First-principles data

r2SCAN+rVV10 on r2SCAN geometries run on chlorinated monoclinic HfO₂(-111) with 2.3 terminal Cl per nm² and 6.9 bridging Cl per nm², recoil ejection of O from the surface, 1.31 nm² slab at 0 K, O launched along the outward normal from 2.20 Å below the top atom, 3 bonds to substrate Hf (remark: not checked against measurements) finished: rigid dissociation energy for loss of neutral O (no atoms relaxed) = 9.35 eV
DFT-r2SCAN run on Si(110) surface capped with one H per outermost atom and then modified by adding HCl at an areal density of 2.4 nm⁻², recoil ejection of SiHCl2 from the surface, outward momentum normal to the surface imparted to the entire SiHCl₂ moiety, attached via 1 Si–Si bond with its Si lying 1.19 Å beneath the topmost atom, 1.25 nm² simulation cell, 0 K (remark: this method missed its lab check on differences between elements' cohesive energies) finished: frozen-fragment dissociation energy for loss of neutral SiHCl₂ = 3.05 eV